Computed values

With rev-vdW-DF2, we obtain for the reaction Ti(CH3CH(CH3)O)4(NH3)* → Ti(CH3CH(CH3)O)4(NH2)* + H* on N/Ti-terminated TiN(100) (remark: this method puts whole depositions too far uphill) an energy of reaction with all species adsorbed separately of 0.01 eV.

With RPBE//rev-vdW-DF2, we obtain for CHOH adsorbed on Mo(110) precovered with 7.1 F per nm² (1.12 nm² cell) (remark: the same calculation in rev-vdW-DF2 missed its lab check on clean surfaces; the layer rearranges into a higher form than its reference, and a lower one may exist) a formation energy referenced to gas-phase CH4, H2O and H2 of 2.46 eV.

Calculations on an In atom (neighbours O at 2.13, 2.13, 2.17, 2.19, 2.24 and 2.25 Å; nearest metal Ga at 3.10 Å; 5.23 Å from the defect) at an O vacancy (charge +1; the missing O was bonded to 1 In, 1 Ga and 1 Zn; nearest metals In at 2.3 Å, Zn at 2.3 Å, Ga at 2.6 Å, Zn at 3.2 Å and Zn at 3.4 Å) in a-InGaZnO4 (low density, 5.53 g/cc) with HSE06 on r²SCAN geometries (remark: not checked against measurements; a learned potential made the glass; it may ionize in a larger cell; this method's Ga and In couplings were 30 to 70% too small in two measured radicals; the isotropic part lacks core polarization) yield a Fermi contact term for ¹¹⁵In of 96.1 MHz, a ¹¹⁵In hyperfine coupling tensor principal component (smallest in magnitude) of 95.4 MHz, a second-strongest principal hyperfine coupling to the indium-115 nucleus of 95.8 MHz and a principal value of A(¹¹⁵In) with the largest magnitude of 97.2 MHz.

With LAK on r²SCAN geometries, we obtain for an O atom (bonded to 1 In and 3 Zn; 2.61 Å from the defect) at interstitial H (charge -1; as a hydroxyl; nearest metals Zn at 2.3 Å, In at 2.5 Å, In at 2.8 Å, Zn at 2.8 Å and Ga at 3.1 Å) in amorphous indium gallium zinc oxide with an atomic ratio of In:Ga:Zn = 1:1:2 (remark: such values missed their lab check; a learned potential made the glass; it may ionize in a larger cell; metals trap two of the electrons, and in HSE06 such forms are almost never as stable as charge +1; includes a lasting rearrangement of the glass) an electric quadrupole coupling constant C_Q of the O-17 nucleus of 1.25 MHz.